The reaction N-ZrCl(NH2)2* + NH3 → N-Zr(NH2)3* + HCl (co-reactant's ligand exchange; following N-H* + ZrCl4 → N-ZrCl3* + HCl and then N-ZrCl3* + NH3 → N-ZrCl2(NH2)* + HCl and then N-ZrCl2(NH2)* + NH3 → N-ZrCl(NH2)2* + HCl; the grafted Zr is bonded to one N and three NH2 of the surface) on β-Si₃N₄(0001) slab with 6.0 NH₂ and 6.0 NH surface sites per nm² (1.50 nm² cell) was studied in transition-state theory on HSE06-D3(BJ)//r2SCAN+rVV10 (remark: r2SCAN+rVV10 missed its lab check on barriers; the products lie above the transition state), where its log10(k_f/s⁻¹) at 300 °C starting from the adsorbed pre-reaction complex equals 4.4 and its log10(k_f/s⁻¹) at 400 °C starting from the adsorbed pre-reaction complex equals 5.5.
a zero-bias MIM junction of FE Hf₀.₅Zr₀.₅O₂(001) (Pca2_1) with Mo(110) on both sides (8 cation planes thick, ordered alloy, bcc Mo strained to fit the film, abrupt single-domain model, polarization counted from cubic fluorite, with Mg in place of all the outermost cations and 1 O removed for each outermost cation at its top interface, polarized away from the top interface, at the interface that the polarization points toward) was studied in r2SCAN+rVV10 (remark: not checked against measurements; the film became distorted at an interface; the film reconstructed here), where its out-of-plane separation Δz between the film's outermost cations and the electrode's terminating plane equals 2.60 Å, its electrode rumpling (first atomic layer) equals 0.32 Å, its Bader charge summed over the near half of the electrode, per interface area equals 0.62 e/nm², its average Bader charge of the film's outermost O atoms equals -1.26 e and its maximum height of the film's O atoms above its outermost cation plane equals 1.08 Å.
oxygen interstitial in the subsurface region of Mo₃Si(110) (Si-terminated) (the most weakly bound atom of an adsorbed layer of 10.3 O atoms/nm² (7 per cell), with the others left on the surface, most stable site 2.15 to 4.3 Å deep) was studied in rev-vdW-DF2, where its maximal host-lattice displacement u_max produced jointly by all O atoms in the cell equals 0.43 Å and its substrate deformation energy per supercell caused by all its O atoms equals 2.33 eV.
B-site Ni in zinc-blende BAs (net spin 2 μB at charge -1 and 1 μB at charge -2) was studied in HISS (remark: such values missed their lab check), where its reorganisation energy λ for q = -1, starting at the q = -2 equilibrium geometry equals 0.15 eV, its dimensionless Huang–Rhys coupling constant S for the defect relaxing in charge state -1 from its charge -2 geometry equals 7.0, its effective mode energy in charge state -1, one-dimensional -1/-2 configuration coordinate equals 21 meV, its reorganisation energy λ for q = -2, starting at the q = -1 equilibrium geometry equals 0.13 eV, its dimensionless Huang–Rhys coupling constant S for the defect relaxing in charge state -2 from its charge -1 geometry equals 6.3 and its effective mode energy in charge state -2, one-dimensional -1/-2 configuration coordinate equals 20 meV.